First-principles data

- CaNi4Sn6 (100) surface in I-42m, no. 121, 10.1-Å-thick slab: SOGGA work function 4.2 eV
- SrCaAg2, (110)-oriented film, about 11 Å thick, with magnesium in place of the outermost calcium: PBEsol work function 2.8 eV
- RhCo3 (0001) surface in P6_3/mmc, no. 194, 6.1-Å-thick slab: HSE03 (remark: doubtful: the cells may be in different spin or electronic states, so their differences needn't come from the stated change) work function 4.5 eV
- Au2Ga5, (001)-oriented film, slab thickness of about 10 Å, indexed in the ordered cell, Au atoms nearest the surface replaced with Cu: PBEsol work function 4.3 eV
- AuIn8 (110) surface in I4/mmm, no. 139, 13.9-Å-thick slab: r2SCAN work function 4.2 eV
- W5Ag, (010) film, about 14 Å thick ({100} on the underlying cubic axes), with Re for the outermost W: HSE12s work function 4.3 eV
- Hf2Au3Cu (110) surface in P4mm, no. 99, 7.4-Å-thick slab: PBEsol work function 4.5 eV
- Al2BP2As (11-20) surface in P3m1, no. 156, 5.5-Å-thick slab: r2SCAN work function 5.2 eV
- InCu3Au4Sn4 (100) surface in C2/m, no. 12, 13.2-Å-thick slab: PBEsol work function 4.5 eV
- LaNi2In (11-20) surface in P6_3/mmc, no. 194, 11.0-Å-thick slab: HSE06 work function 3.4 eV
- Ni2AgIn2, (0001) film, about 10 Å thick (on the ordered crystal's own axes): HSE06 work function 4.2 eV
- Rh4InSe8 (001) surface in F-43m, no. 216, 5.3-Å-thick slab: r²SCAN+D3(BJ)-ATM work function 5.1 eV